First-principles data

[r²SCAN+U] PbFePuO5 (space group C2/c): electron effective mass along the c axis = 23 m_0
[r²SCAN] cubic ScGe₃ (space group Pm3̄m): mean atoms-in-molecules (AIM) charge on Sc = 1.52 e, mean atoms-in-molecules (AIM) charge on Ge = -0.51 e